Calculated properties

[ωB97M-V//r2SCAN+rVV10] F-terminated amorphous HfO2 (6.7 F nm⁻²), reaction Hf(MeCp)2Me(OMe) → Hf(MeCp)2(OMe)* + Me* (Hf(MeCp)2Me(OMe) = methoxo(methyl)bis(methylcyclopentadienyl)hafnium), simulation cell cross-section 1.19 nm² (remark: not checked against measurements; one patch of a glass that a learned potential made; the slab has a lower form): reaction energy (from the separated reactants to the adsorbed products, with the surface annealed) = -1.62 eV